At the DFT-PBEsol level, a 20 µm, 3×10¹⁵ cm⁻³ doped 2H-BP drift layer shows an energy above the binaries of 7.2 meV per atom.

At the DFT-PBEsol level, a 1 µm Ga₂AsP film with a doping density of 1 × 10^15 cm^-3 shows an energy above the binaries of 8.4 meV per atom.

According to DFT-PBEsol, a 0.8-micron InP layer with 1E16/cm³ doping has an energy above the binaries of 0.0 meV per atom.

At the DFT-PBEsol level, AlIn₃Sb₄ strained by +1.6% shows an energy above the binaries of 4.7 meV per atom.

According to DFT-PBEsol, 1.05 µm of Al3GaAs3P, doped to 1e15 cm⁻³ has an energy above the binaries of 11.5 meV per atom.

At the DFT-PBEsol level, a 1 µm GeSi film with a doping density of 1 × 10^15 cm^-3 shows an energy above the binaries of 14.4 meV per atom.

At the DFT-PBEsol level, a 10-micron 4H-GaN layer with 2E15/cm³ doping shows an energy above the binaries of 3.4 meV per atom.

At the DFT-PBEsol level, Ga₄AsSb₃ strained by −2% shows an energy above the binaries of 22.1 meV per atom.

According to DFT-PBEsol, 20 µm of 4H-SiC, doped to 7e15 cm⁻³ has an energy above the binaries of 0.0 meV per atom.

According to DFT-PBEsol, a 1.06-micron GaInP₂ layer with 3E16/cm³ doping has an energy above the binaries of 24.3 meV per atom.

At the DFT-PBEsol level, a 5 µm thick 2H-AlP layer with a doping concentration of 1 × 10¹⁷ cm⁻³ shows an energy above the binaries of 1.8 meV per atom.

According to DFT-PBEsol, In4AsP2Sb at −1.3% strain has an energy above the binaries of 35.6 meV per atom.

According to DFT-PBEsol, a 1.4-micron AlGaIn₂As₄ layer with 2E16/cm³ doping has an energy above the binaries of 16.6 meV per atom.

According to DFT-PBEsol, Ga2In2As3P has an energy above the binaries of 36.4 meV per atom.